Relaxed structures from a DFT study of N on O's site next to a vacancy of O in Sc2O3 (Ia-3)

They can include metastable forms, forms that only their symmetry keeps from distorting, and reference structures, such as a clean host or a free molecule. Many lattices were held, and may come from another functional. Learned potentials proposed many of the starting structures, and made any amorphous part.

A supercell with the defect (1 N, 46 O and 32 Sc atoms, charge -1), relaxed in r2SCAN:
79
Lattice="0 9.8337 0 0 0 -9.8337 -9.8337 0 0" pbc="T T T"
Sc -7.399 2.818 -9.824
Sc -4.934 4.906 -9.812
Sc -2.429 7.057 -9.822
O -6.309 1.291 -8.89
O -3.527 3.616 -8.889
O -8.43 6.215 -8.892
O -1.38 8.577 -8.871
O -4 6.281 -8.559
O -0.938 1.402 -8.542
O -8.89 3.523 -8.53
O -5.853 8.441 -8.544
O -3.628 0.936 -8.438
O -6.211 3.97 -8.426
O -1.288 5.874 -8.382
O -8.534 8.901 -8.443
Sc -4.917 2.458 -7.726
Sc -9.828 7.377 -7.725
Sc -7.018 0.001 -7.376
Sc -2.099 0.011 -7.368
Sc -7.742 4.916 -7.38
Sc -2.814 4.919 -7.379
Sc -9.829 2.465 -7.023
Sc -4.921 7.367 -7.027
O -8.537 0.939 -6.307
O -1.293 3.969 -6.308
O -6.211 5.855 -6.31
O -3.625 8.894 -6.317
O -5.853 1.391 -6.205
O -3.982 3.527 -6.203
O -8.893 6.31 -6.207
O -0.931 8.45 -6.206
O -8.44 3.623 -5.85
O -3.536 6.211 -5.866
O -6.301 8.543 -5.861
O -1.387 1.291 -5.849
Sc -4.913 0.003 -4.92
Sc -7.374 2.105 -4.914
Sc -2.453 2.818 -4.909
Sc -9.833 4.917 -4.912
Sc -4.912 4.925 -4.906
Sc -7.388 7.026 -4.913
Sc -2.452 7.727 -4.921
Sc -9.828 9.826 -4.909
O -3.523 1.29 -3.977
O -6.307 3.63 -3.973
O -1.382 6.201 -4.041
O -8.428 8.558 -3.988
O -8.89 1.396 -3.626
O -0.93 3.519 -3.631
O -5.868 6.318 -3.635
O -3.978 8.451 -3.642
O -6.202 0.941 -3.527
O -3.632 3.97 -3.531
O -8.536 5.847 -3.53
O -1.299 8.904 -3.54
Sc -4.911 2.467 -2.805
Sc -0.046 7.341 -2.777
Sc -7.739 0.002 -2.461
Sc -7.019 4.917 -2.453
Sc -2.811 9.82 -2.457
Sc -2.095 4.942 -2.445
Sc -0.003 2.468 -2.098
Sc -4.945 7.412 -2.137
O -1.291 0.922 -1.392
O -8.539 3.978 -1.392
O -6.22 8.921 -1.377
O -3.977 1.388 -1.29
O -5.868 3.515 -1.281
N -1.022 6.317 -1.291
O -8.874 8.465 -1.291
O -8.45 1.299 -0.934
O -1.387 3.59 -0.941
O -6.271 6.211 -0.944
O -3.554 8.538 -0.946
Sc -4.919 -0.001 -0.001
Sc -2.457 2.103 -0.004
Sc -0.051 4.972 -0.041
Sc -7.377 7.733 -0.005
Sc -9.832 9.831 -0.003

A supercell with the defect (1 N, 46 O and 32 Sc atoms, charge -1), relaxed in HSE06:
79
Lattice="0 9.8337 0 0 0 -9.8337 -9.8337 0 0" pbc="T T T"
Sc -7.398 2.817 -9.825
Sc -4.931 4.905 -9.814
Sc -2.425 7.054 -9.827
O -6.308 1.292 -8.887
O -3.529 3.614 -8.884
O -8.43 6.216 -8.887
O -1.38 8.575 -8.868
O -3.996 6.28 -8.559
O -0.942 1.398 -8.541
O -8.885 3.524 -8.529
O -5.858 8.445 -8.543
O -3.629 0.938 -8.441
O -6.211 3.967 -8.43
O -1.287 5.876 -8.383
O -8.535 8.898 -8.445
Sc -4.917 2.458 -7.725
Sc -9.829 7.377 -7.723
Sc -7.02 0.002 -7.376
Sc -2.1 0.01 -7.368
Sc -7.74 4.916 -7.38
Sc -2.813 4.92 -7.379
Sc -9.83 2.465 -7.024
Sc -4.921 7.368 -7.029
O -8.538 0.943 -6.304
O -1.294 3.966 -6.305
O -6.21 5.859 -6.306
O -3.626 8.892 -6.313
O -5.857 1.39 -6.205
O -3.98 3.53 -6.204
O -8.89 6.307 -6.209
O -0.935 8.452 -6.205
O -1.386 1.292 -5.853
O -8.441 3.624 -5.854
O -3.538 6.212 -5.869
O -6.301 8.544 -5.865
Sc -4.914 0.004 -4.92
Sc -7.375 2.107 -4.913
Sc -2.454 2.818 -4.909
Sc -4.911 4.927 -4.905
Sc 0.001 4.918 -4.912
Sc -7.388 7.027 -4.913
Sc -2.453 7.726 -4.918
Sc -9.83 9.826 -4.908
O -3.526 1.291 -3.973
O -6.306 3.631 -3.969
O -1.379 6.203 -4.04
O -8.43 8.558 -3.985
O -8.889 1.393 -3.625
O -0.932 3.522 -3.63
O -5.872 6.318 -3.634
O -3.979 8.455 -3.641
O -6.203 0.946 -3.529
O -3.629 3.967 -3.538
O -8.534 5.85 -3.534
O -1.3 8.901 -3.541
Sc -4.91 2.469 -2.804
Sc -0.045 7.34 -2.774
Sc -7.737 0.002 -2.461
Sc -7.02 4.919 -2.453
Sc -2.81 9.82 -2.457
Sc -2.094 4.944 -2.444
Sc -0.003 2.468 -2.098
Sc -4.94 7.407 -2.137
O -1.292 0.923 -1.388
O -8.538 3.973 -1.39
O -6.219 8.915 -1.377
O -3.975 1.384 -1.291
O -5.87 3.518 -1.282
N -1.016 6.313 -1.291
O -8.871 8.469 -1.291
O -3.555 8.536 -0.95
O -8.452 1.299 -0.936
O -1.384 3.586 -0.943
O -6.27 6.212 -0.947
Sc -2.457 2.104 -0.004
Sc -0.05 4.97 -0.041
Sc -7.378 7.732 -0.005
Sc -9.833 9.831 -0.003
Sc -4.92 9.832 -0.002

A supercell with the defect (1 N, 46 O and 32 Sc atoms, charge -1), relaxed in PBEsol:
79
Lattice="0 9.8337 0 0 0 -9.8337 -9.8337 0 0" pbc="T T T"
Sc -7.401 2.821 -9.823
Sc -4.944 4.902 -9.803
Sc -2.426 7.057 -9.819
O -6.307 1.293 -8.886
O -3.53 3.614 -8.887
O -8.431 6.216 -8.889
O -1.378 8.576 -8.868
O -3.998 6.279 -8.563
O -0.94 1.399 -8.542
O -8.887 3.526 -8.529
O -5.854 8.444 -8.542
O -3.627 0.937 -8.441
O -6.211 3.968 -8.427
O -1.288 5.876 -8.387
O -8.533 8.9 -8.445
Sc -4.916 2.457 -7.729
Sc -9.826 7.377 -7.729
Sc -7.013 0.001 -7.376
Sc -2.093 0.011 -7.367
Sc -7.747 4.916 -7.379
Sc -2.818 4.92 -7.381
Sc -9.828 2.465 -7.018
Sc -4.921 7.368 -7.022
O -8.535 0.941 -6.303
O -1.293 3.966 -6.306
O -6.21 5.857 -6.306
O -3.624 8.893 -6.313
O -5.853 1.388 -6.204
O -3.981 3.531 -6.204
O -8.892 6.306 -6.209
O -0.932 8.451 -6.205
O -1.383 1.291 -5.852
O -8.441 3.622 -5.851
O -3.536 6.212 -5.871
O -6.299 8.543 -5.863
Sc -4.912 0.004 -4.92
Sc -7.373 2.1 -4.913
Sc -2.453 2.821 -4.911
Sc -9.83 4.916 -4.913
Sc -4.909 4.928 -4.904
Sc -7.389 7.021 -4.913
Sc -2.452 7.731 -4.919
Sc -9.828 9.825 -4.908
O -3.525 1.29 -3.974
O -6.303 3.631 -3.969
O -1.377 6.2 -4.04
O -8.431 8.556 -3.986
O -8.889 1.393 -3.625
O -0.928 3.521 -3.631
O -5.873 6.319 -3.635
O -3.977 8.455 -3.643
O -6.202 0.944 -3.528
O -3.626 3.965 -3.538
O -8.535 5.848 -3.533
O -1.299 8.9 -3.541
Sc -4.909 2.469 -2.809
Sc -0.047 7.337 -2.782
Sc -7.745 0.002 -2.462
Sc -7.012 4.918 -2.451
Sc -2.084 4.933 -2.454
Sc -2.815 9.819 -2.456
Sc -0.001 2.467 -2.092
Sc -4.956 7.425 -2.14
O -1.292 0.922 -1.388
O -8.539 3.976 -1.389
O -6.223 8.924 -1.373
O -3.976 1.383 -1.29
O -5.871 3.518 -1.279
N -1.026 6.312 -1.292
O -8.873 8.466 -1.291
O -3.558 8.534 -0.951
O -8.452 1.299 -0.935
O -1.383 3.588 -0.945
O -6.263 6.213 -0.947
Sc -2.458 2.098 -0.005
Sc -0.053 4.973 -0.044
Sc -7.378 7.739 -0.004
Sc -9.832 9.831 -0.003
Sc -4.919 9.832 0

A supercell with the defect (1 N, 46 O and 32 Sc atoms, charge -1), relaxed in RPBE:
79
Lattice="0 9.8337 0 0 0 -9.8337 -9.8337 0 0" pbc="T T T"
Sc -7.399 2.821 -9.824
Sc -4.921 4.903 -9.824
Sc -2.434 7.052 -9.823
O -6.318 1.289 -8.895
O -3.515 3.619 -8.893
O -8.421 6.211 -8.899
O -1.389 8.58 -8.875
O -4.003 6.289 -8.569
O -0.935 1.409 -8.547
O -8.894 3.517 -8.535
O -5.849 8.434 -8.549
O -3.633 0.933 -8.432
O -6.205 3.975 -8.422
O -1.283 5.869 -8.376
O -8.536 8.904 -8.438
Sc -4.918 2.459 -7.727
Sc -9.827 7.378 -7.727
Sc -7.018 0.001 -7.377
Sc -2.099 0.012 -7.368
Sc -7.743 4.916 -7.382
Sc -2.813 4.919 -7.38
Sc -9.83 2.467 -7.023
Sc -4.922 7.366 -7.029
O -8.542 0.936 -6.316
O -1.291 3.973 -6.312
O -6.208 5.852 -6.316
O -3.63 8.897 -6.325
O -5.849 1.398 -6.202
O -3.986 3.519 -6.198
O -8.898 6.317 -6.204
O -0.928 8.443 -6.203
O -3.528 6.207 -5.867
O -6.31 8.546 -5.86
O -1.396 1.29 -5.845
O -8.433 3.627 -5.847
Sc -4.914 0.002 -4.921
Sc -7.375 2.105 -4.915
Sc -2.453 2.821 -4.906
Sc -4.914 4.926 -4.907
Sc -0.002 4.916 -4.907
Sc -7.389 7.025 -4.912
Sc -2.452 7.727 -4.921
Sc -9.828 9.827 -4.909
O -3.516 1.287 -3.979
O -6.318 3.633 -3.977
O -1.398 6.196 -4.038
O -8.421 8.562 -3.992
O -8.895 1.405 -3.629
O -0.931 3.515 -3.631
O -5.862 6.325 -3.637
O -3.979 8.44 -3.646
O -6.199 0.937 -3.52
O -3.643 3.981 -3.516
O -8.54 5.846 -3.521
O -1.294 8.907 -3.532
Sc -4.913 2.466 -2.807
Sc -0.05 7.338 -2.774
Sc -7.739 0.001 -2.462
Sc -7.017 4.918 -2.454
Sc -2.811 9.818 -2.458
Sc -2.114 4.952 -2.433
Sc -0.005 2.471 -2.098
Sc -4.932 7.401 -2.131
O -1.287 0.919 -1.4
O -8.543 3.983 -1.4
O -6.213 8.919 -1.39
O -3.982 1.393 -1.288
O -5.862 3.508 -1.28
N -1.025 6.324 -1.288
O -8.876 8.453 -1.289
O -8.441 1.295 -0.932
O -1.401 3.597 -0.939
O -6.267 6.205 -0.942
O -3.544 8.537 -0.946
Sc -2.457 2.099 -0.005
Sc -0.054 4.975 -0.045
Sc -7.374 7.731 -0.008
Sc -9.832 9.83 -0.004
Sc -4.92 9.832 -0.003
